DFT results

At the PBEsol level, the (110) surface of PtPdTe4 in C2/m (7.9 Å film) shows a work function of 4.73 eV. According to HSE06, the (10-10) Nb2V3Al surface in P63/mmc (8.4 Å slab) has a work function of 3.88 eV.